Calculated properties

When Pb4FeS2Te3 in No. 107 is calculated with DFT-r2SCAN (remark: doubtful: it includes the strain energy of another functional's geometry), the energy of formation is -0.31 eV/atom.

We ran r2SCAN+D3(BJ) on Ni2In-type CaH2 (starting from the Cmcm structure) and found that its energy of formation is -0.65 eV/atom. Experiment gives CaH2 (Pnma) a formation enthalpy of -189 kJ/mol, or -0.653 eV/atom (298.15 K).